Simulation summary

ordered Ga0.2Al0.8P0.6As0.4 (space group R3m, No. 160), (11-20)-oriented surface, slab thickness = 7.9 Å by DFT-PBEsol => ionisation energy 5.5 eV
BP (space group P63/mmc), sheet, 1 layer by DFT-HSE06 => ionisation energy 5.4 eV
ordered In0.5Ga0.5S (space group P6_3mc, No. 186), isolated sheet, layer count 2 by HSE06+D3(BJ) (remark: doubtful) => ionisation energy 6.9 eV
Sn3SSe5, sheet by DFT-PBEsol (remark: doubtful) => ionisation energy 6.0 eV